Simulation summary

Crystal & Space group & System & Functional & Remark & Result & measured \\
\hline
(10-10) CInNbSc surface & #186 & 11.3 Å thick & PBEsol & - & N(E) within ~0.2 eV of E_F 0.614 states/eV per atom & - \\
(11-20) Cr2P3W surface & #187 & 9.3 Å thick & PBE & doubtful & workfunction 4.70 eV & - \\
ordered NiGe0.5Si0.5 & #11 & Ni_{Ge}[0], 32-atom supercell & PBEsol & - & N(E) within ~0.4 eV of E_F 0.414 states/eV per atom & - \\
(110) Al2CuIr surface & #67 & 4.3 Å thick & PBE & - & workfunction 4.68 eV & - \\
(001) rutile vanadium(IV) oxide surface & - & 7.1 Å thick & PBE & - & specific surface energy 1.28 J m⁻² & - \\
(101) Bi2Cu surface & #140 & 8.8 Å thick & PBEsol & doubtful & N(E) within ~0.2 eV of E_F 0.511 states/eV per atom & - \\
matlockite-type calcium hydride bromide & - & freestanding sheet, layer count 1 & r2SCAN+D3(BJ) & - & cleavage energy 0.29 J m⁻² & - \\
Li2Ag2SO & Immm & - & r2SCAN & - & ΔH_f -0.93 eV/atom & - \\
TaSiC2 & R3m & (11-20) surface, 8.0 Å film & r2SCAN & - & workfunction 4.15 eV & - \\
MoSe4Ta & #8 & freestanding sheet, 2-layer-thick film & r2SCAN & - & workfunction 5.63 eV & - \\
(010) AlAs2Ga2N surface & #44 & 3.8 Å thick & HSE06 & - & calculated E_g^dir 1.524 eV & - \\
MnFe2NiB2 & Fmm2 & Co substituting for Mn, 1 in 6 & SevenNet-0 (machine-learned potential) & - & energy of substitution -0.20 eV & - \\
(110) InN5Sc2Y2 surface & #107 & 7.0 Å thick & PBE & - & CBM depth below vacuum 2.25 eV & - \\
(110) CsCl-type cobalt monoaluminide surface & - & 10.0 Å thick & r2SCAN & doubtful: it includes the strain energy of another functional's geometry & specific surface energy 2.43 J m⁻² & - \\
AsGaIn2Sb2 & #156 & Se_{Sb} (next to 1 Ga and 3 In), 1 in every 12 substituted & PBEsol & doubtful & energy of substitution -0.57 eV & - \\
(11-20) ordered CdS0.5Se0.5 surface & #160 & 8.4 Å thick & rev-vdW-DF2 & - & calculated E_g^dir 1.500 eV & - \\
TiSSe & P3m1 & sheet, 1 layer & LDA & doubtful & workfunction 5.68 eV & - \\
(110) rock-salt rubidium bromide surface & #225 & 14.5 Å thick & LDA & - & calculated band gap E_g 3.91 eV & bulk RbBr (rocksalt, Fm-3m): band gap 7.4 eV \\
Na2FeCdAs2 & P-4m2 & (001) surface, 14.4 Å film & PBEsol & - & average nearest-neighbour interatomic distance 2.773 angstrom; film thickness (nucleus to nucleus) 12.21 angstrom; shortest interatomic distance d_min 2.627 angstrom & - \\
Al4Ba & #139 & Ga_{Al} (5-fold site), +1.5% biaxial strain in the (001) plane, 1/20 doping & rev-vdW-DF2 & doubtful: it includes the strain energy of another functional's geometry & energy of substitution -0.27 eV & - \\
B6Ni20Sn3 & #225 & Fe_{Ni} (3-fold site), 1 in every 20 substituted & r2SCAN & doubtful: the moment doesn't fit the electron count, so bands are partly filled on this k-mesh & M_tot per cell 2.891 μB; maximum spin magnetic moment on a single atom 2.303 μB & - \\
BC3DyLaRu6 & #187 & - & PBE & - & mean atomic volume 13.0 Å³/atom & - \\
NbWS4 & P-6m2 & neutral W-on-Nb antisite, 24-atom cell, from the pure elements & MACE-MPA-0 (machine-learned potential) & doubtful: it includes the strain energy of another functional's geometry & defect formation energy 0.32 eV & - \\
In2N4ScY & #160 & Ba_{Y}, 1 in every 4 substituted & PBE & - & M_tot per cell 0.968 μB; maximum spin magnetic moment on a single atom 0.117 μB & - \\